InGaZnO$_{4}$ (space group No. 10), ($\mathrm{Al_{Ga}}$ + $\mathrm{Sn_{Ga}}$) complex, Ga and Zn ordered in rows, charge +1, atom: Al with 5 O at 1.80 to 2.09 Å, part of the defect by r2SCAN ΔSCF (remark: such values missed their lab check, which had only other elements) -> Al 2p core-level shift with respect to Al_Ga in the 0 charge state 0.36 eV, initial-state Al 2p binding-energy shift with respect to the Al_Ga defect with charge 0 0.36 eV, Al 2p XPS shift due to final-state effects (referenced to aluminum substituting for gallium in the 0 charge state) 0.00 eV
quartz (SiO$_{2}$) (space group No. 154), ($\mathrm{Al_{Si}}$ + $\mathrm{Ge_{Si}}$) complex, charge 0, spin 1/2, about C1 symmetry, nucleus: O with 1 Ge at 1.80 Å and 1 Al at 1.84 Å, with the most spin by r2SCAN on HSE06 geometries (remark: HSE06, which gave the structure, may spread the hole too far) -> e²qQ/h for ¹⁷O -8.06 MHz, N↑ − N↓ in the atom's Voronoi cell 0.602 electrons